DFT results

InO6Sr2V [Fm-3m, No. 225] by r2SCAN meta-GGA => average volume of strontium atoms by Bader partitioning 16.2 Å3, average volume of indium atoms by Bader partitioning 10.5 Å3, average volume of vanadium atoms by Bader partitioning 6.0 Å3, average volume of oxygen atoms by Bader partitioning 12.8 Å3